Computed values

When HfLa₃Sb₅ [P6₃/mcm, no. 193] (r2SCAN structure) is calculated with HSE06 + Boltzmann transport with a constant mean free path (remark: not checked against measurements; without dispersion, so weakly bound layers or chains may lie too far apart), the [ρ(B) − ρ(0)]/ρ(0) (orbital, B ⊥ J, mean of three axes, Bλ = 100 T nm) is 1.7 %, the [ρ(B) − ρ(0)]/ρ(0) (orbital, B ⊥ J, mean of three axes, Bλ = 1000 T nm) is 27 %, the orbital Δρ/ρ (B ∥ I, three-axis average, Bℓ = 100 T nm) is 1.1 % and the orbital Δρ/ρ (B ∥ I, three-axis average, Bℓ = 1000 T nm) is 11 %. We ran r2SCAN+SOC + Boltzmann transport with a constant mean free path on La₃Sn₇ [Cmmm, no. 65] (r2SCAN structure, axes a < c < b) (remark: not checked against measurements) and found that its [ρ(B) − ρ(0)]/ρ(0) (orbital, B ⊥ J, mean of three axes, Bλ = 100 T nm) is 5.9 %, its [ρ(B) − ρ(0)]/ρ(0) (orbital, B ⊥ J, mean of three axes, Bλ = 1000 T nm) is 120 %, its orbital Δρ/ρ (B ∥ I, three-axis average, Bℓ = 100 T nm) is 2.8 % and its orbital Δρ/ρ (B ∥ I, three-axis average, Bℓ = 1000 T nm) is 37 %. We ran PBEsol + Boltzmann transport with a constant mean free path on B₂CLuNi₂ [I4/mmm, no. 139] (r2SCAN structure) (remark: not checked against measurements) and found that its [ρ(B) − ρ(0)]/ρ(0) (orbital, B ⊥ J, mean of three axes, Bλ = 100 T nm) is 1.2 %, its [ρ(B) − ρ(0)]/ρ(0) (orbital, B ⊥ J, mean of three axes, Bλ = 1000 T nm) is 28 %, its orbital Δρ/ρ (B ∥ I, three-axis average, Bℓ = 100 T nm) is 0.51 % and its orbital Δρ/ρ (B ∥ I, three-axis average, Bℓ = 1000 T nm) is 14 %. We ran HSE06 + Boltzmann transport with a constant mean free path on In2Bi [P63/mmc] (r2SCAN structure) (remark: not checked against measurements; without dispersion, so weakly bound layers or chains may lie too far apart) and found that its [ρ(B) − ρ(0)]/ρ(0) (orbital, B ⊥ J, mean of three axes, Bλ = 100 T nm) is 4.2 %, its [ρ(B) − ρ(0)]/ρ(0) (orbital, B ⊥ J, mean of three axes, Bλ = 1000 T nm) is 76 %, its orbital Δρ/ρ (B ∥ I, three-axis average, Bℓ = 100 T nm) is 1.6 % and its orbital Δρ/ρ (B ∥ I, three-axis average, Bℓ = 1000 T nm) is 24 %. We ran HSE06 + Boltzmann transport with a constant mean free path on BaMgSi [P4/nmm, no. 129] (r2SCAN structure) (remark: not checked against measurements; its Fermi surface is small, so slight doping could change this greatly) and found that its [ρ(B) − ρ(0)]/ρ(0) (orbital, B ⊥ J, mean of three axes, Bλ = 100 T nm) is 3.1 %, its [ρ(B) − ρ(0)]/ρ(0) (orbital, B ⊥ J, mean of three axes, Bλ = 1000 T nm) is 99 %, its orbital Δρ/ρ (B ∥ I, three-axis average, Bℓ = 100 T nm) is 0.80 % and its orbital Δρ/ρ (B ∥ I, three-axis average, Bℓ = 1000 T nm) is 5.6 %. We ran LAK + Boltzmann transport with a constant mean free path on C54 Ge₂Ti [Fddd, no. 70] (r2SCAN structure, axes a < b < c) (remark: not checked against measurements) and found that its [ρ(B) − ρ(0)]/ρ(0) (orbital, B ⊥ J, mean of three axes, Bλ = 100 T nm) is 0.72 %, its [ρ(B) − ρ(0)]/ρ(0) (orbital, B ⊥ J, mean of three axes, Bλ = 1000 T nm) is 27 %, its orbital Δρ/ρ (B ∥ I, three-axis average, Bℓ = 100 T nm) is 0.33 % and its orbital Δρ/ρ (B ∥ I, three-axis average, Bℓ = 1000 T nm) is 11 %. When Al₂Sn₂Sr₃ [Immm, no. 71] (r2SCAN structure, axes a < b < c) is calculated with LAK + Boltzmann transport with a constant mean free path (remark: not checked against measurements), the [ρ(B) − ρ(0)]/ρ(0) (orbital, B ⊥ J, mean of three axes, Bλ = 100 T nm) is 0.69 %, the [ρ(B) − ρ(0)]/ρ(0) (orbital, B ⊥ J, mean of three axes, Bλ = 1000 T nm) is 35 %, the orbital Δρ/ρ (B ∥ I, three-axis average, Bℓ = 100 T nm) is 0.29 % and the orbital Δρ/ρ (B ∥ I, three-axis average, Bℓ = 1000 T nm) is 11 %. When IrO2 [P42/mnm] (r2SCAN structure) is calculated with PBEsol + Boltzmann transport with a constant mean free path (remark: not checked against measurements), the [ρ(B) − ρ(0)]/ρ(0) (orbital, B ⊥ J, mean of three axes, Bλ = 100 T nm) is 0.22 %, the [ρ(B) − ρ(0)]/ρ(0) (orbital, B ⊥ J, mean of three axes, Bλ = 1000 T nm) is 11 %, the orbital Δρ/ρ (B ∥ I, three-axis average, Bℓ = 100 T nm) is 0.10 % and the orbital Δρ/ρ (B ∥ I, three-axis average, Bℓ = 1000 T nm) is 6.0 %. We ran HSE06 + Boltzmann transport with a constant mean free path on PPt₅Zn [P4/mmm, no. 123] (r2SCAN structure) (remark: not checked against measurements) and found that its [ρ(B) − ρ(0)]/ρ(0) (orbital, B ⊥ J, mean of three axes, Bλ = 100 T nm) is 1.4 %, its [ρ(B) − ρ(0)]/ρ(0) (orbital, B ⊥ J, mean of three axes, Bλ = 1000 T nm) is 29 %, its orbital Δρ/ρ (B ∥ I, three-axis average, Bℓ = 100 T nm) is 0.42 % and its orbital Δρ/ρ (B ∥ I, three-axis average, Bℓ = 1000 T nm) is 13 %. We ran r2SCAN + Boltzmann transport with a constant mean free path on Bi₃Sr [Pm3̄m, no. 221] (r2SCAN structure) (remark: not checked against measurements; without dispersion, so weakly bound layers or chains may lie too far apart) and found that its [ρ(B) − ρ(0)]/ρ(0) (orbital, B ⊥ J, mean of three axes, Bλ = 100 T nm) is 1.6 %, its [ρ(B) − ρ(0)]/ρ(0) (orbital, B ⊥ J, mean of three axes, Bλ = 1000 T nm) is 41 %, its orbital Δρ/ρ (B ∥ I, three-axis average, Bℓ = 100 T nm) is 0.73 % and its orbital Δρ/ρ (B ∥ I, three-axis average, Bℓ = 1000 T nm) is 12 %. When ZrRu2 [P63/mmc] (r2SCAN structure) is calculated with HSE06 + Boltzmann transport with a constant mean free path (remark: not checked against measurements), the [ρ(B) − ρ(0)]/ρ(0) (orbital, B ⊥ J, mean of three axes, Bλ = 100 T nm) is 2.6 %, the [ρ(B) − ρ(0)]/ρ(0) (orbital, B ⊥ J, mean of three axes, Bλ = 1000 T nm) is 64 %, the orbital Δρ/ρ (B ∥ I, three-axis average, Bℓ = 100 T nm) is 1.1 % and the orbital Δρ/ρ (B ∥ I, three-axis average, Bℓ = 1000 T nm) is 21 %. When SrNi3Ge2 [P63/mmc] (r2SCAN structure) is calculated with r2SCAN + Boltzmann transport with a constant mean free path (remark: not checked against measurements), the [ρ(B) − ρ(0)]/ρ(0) (orbital, B ⊥ J, mean of three axes, Bλ = 100 T nm) is 1.9 %, the [ρ(B) − ρ(0)]/ρ(0) (orbital, B ⊥ J, mean of three axes, Bλ = 1000 T nm) is 41 %, the orbital Δρ/ρ (B ∥ I, three-axis average, Bℓ = 100 T nm) is 1.1 % and the orbital Δρ/ρ (B ∥ I, three-axis average, Bℓ = 1000 T nm) is 8.9 %. We ran HSE06 + Boltzmann transport with a constant mean free path on RuTa [P4/mmm, no. 123] (r2SCAN structure) (remark: not checked against measurements; the lattice has imaginary phonons at 295 K in one or more functionals) and found that its [ρ(B) − ρ(0)]/ρ(0) (orbital, B ⊥ J, mean of three axes, Bλ = 100 T nm) is 0.37 %, its [ρ(B) − ρ(0)]/ρ(0) (orbital, B ⊥ J, mean of three axes, Bλ = 1000 T nm) is 18 %, its orbital Δρ/ρ (B ∥ I, three-axis average, Bℓ = 100 T nm) is 0.17 % and its orbital Δρ/ρ (B ∥ I, three-axis average, Bℓ = 1000 T nm) is 6.9 %. When H₄Li₄Rh [I4/m, no. 87] (r2SCAN structure) is calculated with r2SCAN+SOC + Boltzmann transport with a constant mean free path (remark: not checked against measurements), the [ρ(B) − ρ(0)]/ρ(0) (orbital, B ⊥ J, mean of three axes, Bλ = 100 T nm) is 0.24 %, the [ρ(B) − ρ(0)]/ρ(0) (orbital, B ⊥ J, mean of three axes, Bλ = 1000 T nm) is 11 %, the orbital Δρ/ρ (B ∥ I, three-axis average, Bℓ = 100 T nm) is 0.13 % and the orbital Δρ/ρ (B ∥ I, three-axis average, Bℓ = 1000 T nm) is 6.1 %. We ran HSE06 + Boltzmann transport with a constant mean free path on BaSi₂Zn₂ [I4/mmm, no. 139] (r2SCAN structure) (remark: not checked against measurements) and found that its [ρ(B) − ρ(0)]/ρ(0) (orbital, B ⊥ J, mean of three axes, Bλ = 100 T nm) is 3.7 %, its [ρ(B) − ρ(0)]/ρ(0) (orbital, B ⊥ J, mean of three axes, Bλ = 1000 T nm) is 75 %, its orbital Δρ/ρ (B ∥ I, three-axis average, Bℓ = 100 T nm) is 2.1 % and its orbital Δρ/ρ (B ∥ I, three-axis average, Bℓ = 1000 T nm) is 25 %. When TiP-type AsHf [P6₃/mmc, no. 194] (r2SCAN structure) is calculated with PBEsol + Boltzmann transport with a constant mean free path (remark: not checked against measurements), the [ρ(B) − ρ(0)]/ρ(0) (orbital, B ⊥ J, mean of three axes, Bλ = 100 T nm) is 4.7 %, the [ρ(B) − ρ(0)]/ρ(0) (orbital, B ⊥ J, mean of three axes, Bλ = 1000 T nm) is 120 %, the orbital Δρ/ρ (B ∥ I, three-axis average, Bℓ = 100 T nm) is 2.8 % and the orbital Δρ/ρ (B ∥ I, three-axis average, Bℓ = 1000 T nm) is 40 %. When BaHg [Pm3̄m, no. 221] (r2SCAN structure) is calculated with r2SCAN + Boltzmann transport with a constant mean free path (remark: not checked against measurements), the [ρ(B) − ρ(0)]/ρ(0) (orbital, B ⊥ J, mean of three axes, Bλ = 100 T nm) is 0.36 %, the [ρ(B) − ρ(0)]/ρ(0) (orbital, B ⊥ J, mean of three axes, Bλ = 1000 T nm) is 23 %, the orbital Δρ/ρ (B ∥ I, three-axis average, Bℓ = 100 T nm) is 0.051 % and the orbital Δρ/ρ (B ∥ I, three-axis average, Bℓ = 1000 T nm) is 2.0 %. We ran PBEsol + Boltzmann transport with a constant mean free path on Pb₃TeZr₅ [P6₃/mcm, no. 193] (r2SCAN structure) (remark: not checked against measurements) and found that its [ρ(B) − ρ(0)]/ρ(0) (orbital, B ⊥ J, mean of three axes, Bλ = 100 T nm) is 3.2 %, its [ρ(B) − ρ(0)]/ρ(0) (orbital, B ⊥ J, mean of three axes, Bλ = 1000 T nm) is 110 %, its orbital Δρ/ρ (B ∥ I, three-axis average, Bℓ = 100 T nm) is 1.5 % and its orbital Δρ/ρ (B ∥ I, three-axis average, Bℓ = 1000 T nm) is 35 %. When B₂Co₃Zr [P6/mmm, no. 191] (r2SCAN structure) is calculated with HSE06 + Boltzmann transport with a constant mean free path (remark: not checked against measurements; the lattice has imaginary phonons at 295 K in one or more functionals), the [ρ(B) − ρ(0)]/ρ(0) (orbital, B ⊥ J, mean of three axes, Bλ = 100 T nm) is 2.0 %, the [ρ(B) − ρ(0)]/ρ(0) (orbital, B ⊥ J, mean of three axes, Bλ = 1000 T nm) is 41 %, the orbital Δρ/ρ (B ∥ I, three-axis average, Bℓ = 100 T nm) is 1.3 % and the orbital Δρ/ρ (B ∥ I, three-axis average, Bℓ = 1000 T nm) is 20 %. We ran HSE06 + Boltzmann transport with a constant mean free path on Al₂Hf₆Pt [P6̄2m, no. 189] (r2SCAN structure) (remark: not checked against measurements) and found that its [ρ(B) − ρ(0)]/ρ(0) (orbital, B ⊥ J, mean of three axes, Bλ = 100 T nm) is 0.84 %, its [ρ(B) − ρ(0)]/ρ(0) (orbital, B ⊥ J, mean of three axes, Bλ = 1000 T nm) is 32 %, its orbital Δρ/ρ (B ∥ I, three-axis average, Bℓ = 100 T nm) is 0.54 % and its orbital Δρ/ρ (B ∥ I, three-axis average, Bℓ = 1000 T nm) is 20 %. We ran HSE06 + Boltzmann transport with a constant mean free path on LaPdSn2 [Cmcm] (r2SCAN structure, axes a < c < b) (remark: not checked against measurements) and found that its [ρ(B) − ρ(0)]/ρ(0) (orbital, B ⊥ J, mean of three axes, Bλ = 100 T nm) is 2.4 %, its [ρ(B) − ρ(0)]/ρ(0) (orbital, B ⊥ J, mean of three axes, Bλ = 1000 T nm) is 56 %, its orbital Δρ/ρ (B ∥ I, three-axis average, Bℓ = 100 T nm) is 1.1 % and its orbital Δρ/ρ (B ∥ I, three-axis average, Bℓ = 1000 T nm) is 20 %. We ran r2SCAN+SOC + Boltzmann transport with a constant mean free path on Ir₃Y₅ [P6₃/mcm, no. 193] (r2SCAN structure) (remark: not checked against measurements; the structure isn't fully relaxed) and found that its [ρ(B) − ρ(0)]/ρ(0) (orbital, B ⊥ J, mean of three axes, Bλ = 100 T nm) is 2.7 %, its [ρ(B) − ρ(0)]/ρ(0) (orbital, B ⊥ J, mean of three axes, Bλ = 1000 T nm) is 75 %, its orbital Δρ/ρ (B ∥ I, three-axis average, Bℓ = 100 T nm) is 1.0 % and its orbital Δρ/ρ (B ∥ I, three-axis average, Bℓ = 1000 T nm) is 19 %. We ran LAK + Boltzmann transport with a constant mean free path on HfOsSi [Ima2] (r2SCAN structure, axes c < a < b) (remark: not checked against measurements) and found that its [ρ(B) − ρ(0)]/ρ(0) (orbital, B ⊥ J, mean of three axes, Bλ = 100 T nm) is 1.8 %, its [ρ(B) − ρ(0)]/ρ(0) (orbital, B ⊥ J, mean of three axes, Bλ = 1000 T nm) is 39 %, its orbital Δρ/ρ (B ∥ I, three-axis average, Bℓ = 100 T nm) is 0.42 % and its orbital Δρ/ρ (B ∥ I, three-axis average, Bℓ = 1000 T nm) is 9.3 %. We ran HSE06 + Boltzmann transport with a constant mean free path on Hg₄Ni [Im3̄m, no. 229] (r2SCAN structure) (remark: not checked against measurements) and found that its [ρ(B) − ρ(0)]/ρ(0) (orbital, B ⊥ J, mean of three axes, Bλ = 100 T nm) is 1.9 %, its [ρ(B) − ρ(0)]/ρ(0) (orbital, B ⊥ J, mean of three axes, Bλ = 1000 T nm) is 79 %, its orbital Δρ/ρ (B ∥ I, three-axis average, Bℓ = 100 T nm) is 1.2 % and its orbital Δρ/ρ (B ∥ I, three-axis average, Bℓ = 1000 T nm) is 21 %.